Calculated properties

MACE-MPA-0 (machine-learned potential) run on BiRu2AlO6 (R3), Ge substituting for Al, 1 in 4 finished: substitutional energy = 3.58 eV
HSE06 run on trigonal Zr-Ni-Cu-Al compound Zr3NiCu2Al3 (P31m), Fe-for-Cu substitution (Fe_Cu), 1/6 substitution finished: substitutional energy = 1.38 eV
mBEEF run on MgRh2Pt (P4/mmm), Cd substituting for Mg, 1 in 8 (remark: doubtful: it includes the strain energy of another functional's geometry) finished: substitutional energy = 1.81 eV
SevenNet-0 (machine-learned potential) run on MnCoGe (P63/mmc), Mo substituting for Co, 1 in 12 finished: substitutional energy = 0.54 eV
MACE-MPA-0 (machine-learned potential) run on rhombohedral palladium selenide (Pd2Se3) (R-3c), Te-for-Se substitution (Te_Se), 1/24 substitution finished: substitutional energy = -0.10 eV
HSE06 run on cubic Mg-Zr-Rh compound Mg2ZrRh (F-43m), Cd-for-Mg substitution (Cd_Mg) (next to 4 Mg and 4 Zr), 1/16 substitution finished: substitutional energy = -0.27 eV
HSE06 run on Ta3Nb2TiC6 (P-1), Si substituting for C (next to 2 Nb, 3 Ta and 1 Ti), 1 in 12 finished: substitutional energy = 3.68 eV
PET-OMat-S (machine-learned potential) run on galena (PbS) (Fm-3m), Pd substituting for Pb, 1 in 16 finished: substitutional energy = 2.11 eV